Calculated properties

Task: estimate the PBEsol result for trigonal platinum dibismuthide (P31m) (ε$_{biax}$ = -3% in the (0001) plane).
Answer: N(E) within ~0.2 eV of E$_F$ 0.346 states/eV per atom